Computed values

Compound  Symmetry  Functional  Computed E_g (direct) [eV]
Li2 Mn1 Ni1 O8 P2  P21/m  r²SCAN+U  3.14